Simulation summary

According to HSEsol, a film, in (010) orientation, of Sc₅HfZn₆ (≈14-Å-thick layer, film plane {110} in the underlying cubic frame) has a workfunction of 3.92 eV.

According to r2SCAN+SOC, the (110) facet of cubic MgRuRhSi (F4̄3m) (t_film = 10.5 Å) has a workfunction of 4.31 eV.

At the HISS level, the (101̄0) facet of trigonal Hf₆In₂N (P3̄m1) (t_film = 10.8 Å) shows a workfunction of 4.20 eV.

According to SCAN+rVV10, a (11-20) film of CaCu2Al (about 10 Å thick, with Ga for the outermost Al) has a workfunction of 3.88 eV.

At the GGA-PBEsol level, the (110) surface of VCrIrSi (F-43m) (6.2 Å film) (remark: doubtful) shows a workfunction of 4.72 eV.

At the r²SCAN level, a film, in (100) orientation, of AgAl (≈9-Å-thick layer, film plane {110} in the underlying cubic frame) shows a workfunction of 4.07 eV.

At the r2SCAN+rVV10 level, an isolated sheet of monoclinic MnPSe₄ (C2/m) (layer count 1) shows a workfunction of 5.38 eV.

At the r²SCAN level, a film, in (001) orientation, of Sr₃Rh₄Zn₂ (~8 Å thick, indexed on the ordered crystal's axes, outermost Rh replaced by Pt) shows a workfunction of 2.86 eV.

At the GGA-PBEsol level, the (100) facet of monoclinic Zr₅NbC₅ (C2/m) (t_film = 14.7 Å) shows a workfunction of 3.46 eV.

According to HISS, the (100) facet of orthorhombic RhCu₅ (Cmmm) (t_film = 3.7 Å) has a workfunction of 4.62 eV.

According to r²SCAN, the (0001) facet of rhombohedral FeCuO₃ (R3̄) (t_film = 4.5 Å) (remark: not the ground state; doubtful) has a workfunction of 5.17 eV.

According to HSE, a film, in (001) orientation, of Nb₂Co₇ (approximately 12 Å thick, with Ni on the outermost Co sites) (remark: doubtful) has a workfunction of 4.29 eV.

According to BEEF-vdW, the (101) surface of Hf4CuZn (P4/mcc) (3.9 Å film) has a workfunction of 3.98 eV.

According to r²SCAN, the (110) surface of Ta3W4Mo (P4/mmm) (9.0 Å film) has a workfunction of 4.76 eV.

At the HSEsol level, the (110) facet of tetragonal LaHfRh₂ (P4/mmm) (t_film = 9.2 Å) shows a workfunction of 3.28 eV.

At the r2SCAN+SOC level, the (001) surface of TiTaB3 (Cmcm) (6.1 Å film) shows a workfunction of 4.25 eV.